Task: estimate the r2SCAN+rVV10 result for the Sr<sub>2</sub>PdO<sub>3</sub> (001)/rhombohedral Al<sub>2</sub>O<sub>3</sub> (0001) interface.
Answer: work of separation (WoS) 2.28 J/m2, minimum interfacial distance 1.79 Å and interface dipole (ID) -2.54 eV

Task: estimate the DFT-r2SCAN result for FeSb2 (Pnnm).
Answer: r2SCAN-calculated adhesion work of the interface with (0001) sapphire 0.33 J/m2

Q: What does DFT-r2SCAN give for Hf<sub>2</sub>GaBiO<sub>8</sub> (#3)?
A: The bulk modulus is 180 GPa.

Q: What does r2SCAN+rVV10 give for the TaSi<sub>2</sub> (0001)/AuI (001) interface (remark: this method failed a lab check: work of separation)?
A: The work of separation (WoS) is 0.637 J/m2.

Q: What does r2SCAN+rVV10 with HSE06 band edges give for P63/mmc Pm(0001) on Fm-3m SrO(100) (remark: this method failed a lab check: a barrier's change between two metals on one substrate; 4f levels left out)?
A: The n-SBH is 0.257 eV and the p-SBH is 4.52 eV.

Task: estimate the r2SCAN+rVV10 with HSE06 band edges result for GaSb (110) on SrCaSi (100).
Answer: valence-band offset (film minus the substrate) 0.486 eV and conduction-band offset (film minus the substrate) 0.259 eV

Q: What does r2SCAN+rVV10 with HSE06 band edges give for Pnnm CuSe2(010) on Fm-3m BaF2(111) (remark: this method failed a lab check: a barrier's change between two metals on one substrate)?
A: The n-SBH is 4.82 eV and the p-SBH is 4.01 eV.

Q: What does r2SCAN+rVV10 with HSE06 band edges give for Fm-3m SrF2(110) on R-3m Ba2NF(10-14), fit 3?
A: The valence-band offset (film minus the substrate) is -5.86 eV and the conduction-band offset (film minus the substrate) is 1.37 eV.

Task: estimate the DFT-r2SCAN result for Nb<sub>2</sub>LuRb<sub>3</sub>O<sub>8</sub>(01-11) (#164).
Answer: specific surface energy 0.5 J/m2

Q: What does r2SCAN+rVV10 give for AgMg (110) deposited on NbN (001)?
A: The interfacial cleavage energy is 1.39 J/m2, the work of adhesion W<sub>ad</sub> (at most 2γ_metal) is 1.39 J/m2, the Young–Dupré contact angle is 74.3 degrees and the interface spacing is 2.58 Å.

Q: What does r2SCAN+rVV10 give for the Ba<sub>2</sub>ZrS<sub>4</sub> (001)/ZnTiO<sub>3</sub> (10-14) interface?
A: The work of separation (WoS) is 0.817 J/m2, the minimum interfacial distance is 2.34 Å and the interface dipole (ID) is -1.29 eV.

Q: What does r2SCAN+rVV10 with HSE06 band edges give for Ia-3 Tm2O3(110) on Pm-3m LaAlO3(110) (remark: 4f levels left out)?
A: The valence-band offset (film minus the substrate) is 0.213 eV and the conduction-band offset (film minus the substrate) is 0.989 eV.

Task: estimate the r2SCAN+rVV10 result for the Bi<sub>2</sub>O<sub>3</sub> (010)/Nb<sub>2</sub>O<sub>5</sub> (100) interface.
Answer: work of separation (WoS) 0.675 J/m2, minimum interfacial distance 1.87 Å and interface dipole (ID) -2.13 eV

Task: estimate the r2SCAN+rVV10 result for Fm-3m NaBr(110) on Pnma LaScO3(001).
Answer: work of separation (WoS) 0.921 J/m2, minimum interfacial distance 2.18 Å and interface dipole (ID) -0.940 eV

Q: What does r2SCAN+rVV10 with HSE06 band edges give for Pd<sub>2</sub>B (010)/ZnSb<sub>2</sub>O<sub>6</sub> (100) (remark: this method failed a lab check: a barrier's change between two metals on one substrate)?
A: The n-SBH is -0.215 eV and the p-SBH is 3.03 eV.

Q: What does r2SCAN+rVV10 give for I4/mmm In(110) on P4/nmm BiOF(001)?
A: The minimum interfacial distance is 2.57 Å and the interface dipole (ID) is 0.286 eV.

Task: estimate the r2SCAN+rVV10 with HSE06 band edges result for P4/nmm NdOBr(001) on F-43m CdTe(100) (remark: 4f levels left out).
Answer: valence-band offset (film minus the substrate) -2.86 eV and conduction-band offset (film minus the substrate) 1.35 eV

Q: What does DFT-r2SCAN give for a NiGe/BeTe (001) Schottky contact?
A: The interface energy per unit area is 1.20 J/m2.

Task: estimate the r2SCAN+rVV10 with HSE06 band edges result for SnSe2 on InSe.
Answer: conduction-band offset (top layer minus the bottom layer) -0.952 eV

Q: What does r2SCAN+rVV10 give for the Hf<sub>3</sub>Al<sub>3</sub>C<sub>5</sub> (0001)/CaS (100) interface?
A: The minimum interfacial distance is 2.46 Å and the interface dipole (ID) is 0.827 eV.

Task: estimate the r2SCAN+rVV10 result for Fm-3m Cu(110) on Fm-3m Rb2TeCl6(110).
Answer: minimum interfacial distance 2.24 Å and interface dipole (ID) 0.594 eV

Q: What does DFT-PBEsol give for TiZrCu<sub>2</sub>Tl<sub>2</sub>Te<sub>6</sub>(401) (#12)?
A: The specific surface energy is 0.2 J/m2.

Q: What does r2SCAN+rVV10 give for the Ar (111)/BeO<sub>2</sub>H<sub>2</sub> (001) interface?
A: The work of separation (WoS) is 0.0949 J/m2, the minimum interfacial distance is 2.85 Å and the interface dipole (ID) is -0.0866 eV.

Task: estimate the DFT-HSE06 result for diamond-cubic Ge (Fd-3m).
Answer: assured electron density-of-states effective mass (HSE06) 0.08 m₀ and HSE06 minimum same-k energy spacing from the lowest conduction band to the next near the conduction band minimum (up to 5 eV) 2.18 eV

Q: What does r2SCAN+rVV10 give for an In2Se3-oct/CdPSe<sub>3</sub> van der Waals heterostructure?
A: The areal binding energy is 12.3 meV Å⁻², the interlayer separation is 3.53 Å and the interfacial dipole shift is 0.0866 eV.

Q: What does r2SCAN+rVV10 with HSE06 band edges give for Ti<sub>3</sub>Se<sub>4</sub> (11-20)/hexagonal CdSe (10-10) (remark: this method failed a lab check: a barrier's change between two metals on one substrate)?
A: The n-SBH is -0.0699 eV and the p-SBH is 1.53 eV.

Task: estimate the r2SCAN+rVV10 with HSE06 band edges result for Na<sub>2</sub>O (111) on Li<sub>2</sub>S (111), fit 2.
Answer: valence-band offset (film minus the substrate) 0.196 eV and conduction-band offset (film minus the substrate) -0.536 eV

Task: estimate the DFT-r2SCAN result for InAuNb<sub>8</sub> (#99).
Answer: shear modulus of elasticity 44 GPa and elastic modulus (E) 121 GPa

Q: What does HSE06+SOC give for the ZnMgSe (93.75% Zn)/In<sub>0.4375</sub>Al<sub>0.375</sub>Ga<sub>0.1875</sub>P interface grown on GaAs(110)?
A: The valence-band offset (first layer minus the second layer) is -0.344 eV, the calculated band gap E<sub>g</sub> of the first layer is 2.37 eV and the calculated band gap E<sub>g</sub> of the second layer is 2.18 eV.

Q: What does r2SCAN+rVV10 with HSE06 band edges give for Cmcm Sr3Sn2O7(100) on Pm-3m ScF3(100)?
A: The valence-band offset (film minus the substrate) is 2.71 eV and the conduction-band offset (film minus the substrate) is -1.96 eV.

Task: estimate the r2SCAN+rVV10 result for the RuO<sub>2</sub> (110)/AlN (10-10) interface (remark: this method failed a lab check: work of separation).
Answer: work of separation (WoS) 2.29 J/m2

Task: estimate the HSE06+SOC result for the GaAsSb (81.25% Sb)/InAlAs (56.25% In) interface grown on In<sub>0.375</sub>Ga<sub>0.625</sub>As(001).
Answer: conduction-band offset (second layer minus the first layer) -0.324 eV, valence-band offset (first layer minus the second layer) 0.965 eV, calculated band gap E<sub>g</sub> of the first layer 0.679 eV and calculated band gap E<sub>g</sub> of the second layer 1.32 eV